{"compound": "Ca2BiI", "space_group": "R-3m", "method": "DFT-r2SCAN", "bulk modulus [GPa]": 26}
{"compound": "NiAg", "space_group": "R-3m", "method": "EAM (force field)", "bulk modulus [GPa]": 117}
{"compound": "Al3Cu2AuZrSc2", "space_group": "Amm2, #38", "method": "DFT-PBEsol", "bulk modulus [GPa]": 116}
{"compound": "Ca3SrTe3S", "space_group": "Amm2, #38", "method": "DFT-PBEsol", "bulk modulus [GPa]": 43}
{"compound": "YInO2S", "space_group": "P4mm", "method": "PET-OMAD-S (machine-learned potential)", "bulk modulus [GPa]": 93}
{"compound": "AuKH2", "space_group": "R-3m, #166", "method": "PET-MAD-S 1.6 (machine-learned potential)", "remark": "doubtful: it relaxed to a cell whose proportions differ from the given one's by over 8%", "bulk modulus [GPa]": 13}
{"compound": "Al2GaIn3As6", "space_group": "Pmm2, #25", "method": "PET-OMAD-S (machine-learned potential)", "bulk modulus [GPa]": 59}
{"compound": "AlHfS", "space_group": "P4/nmm, #129", "method": "DFT-PBEsol", "bulk modulus [GPa]": 125}
{"compound": "MoGeSi", "space_group": "C2/m, #12", "method": "DFT-PBEsol", "bulk modulus [GPa]": 199}
{"compound": "SrMgAu2", "space_group": "P4/mmm", "method": "DFT-HSE06", "bulk modulus [GPa]": 54}
{"compound": "SnIn2CdO6", "space_group": "R-3, #148", "method": "DFT-r2SCAN", "bulk modulus [GPa]": 142}
{"compound": "Ti3Mo2Pt", "space_group": "P4/mmm", "method": "PET-OMat-S (machine-learned potential)", "bulk modulus [GPa]": 175}